{"formula": "Ta2Nb3C2N3", "sg": "Amm2", "case": "+2.4% biaxial strain in the (001) plane", "xc": "PBEsol", "cell volume per atom [Å³/atom]": 11.3}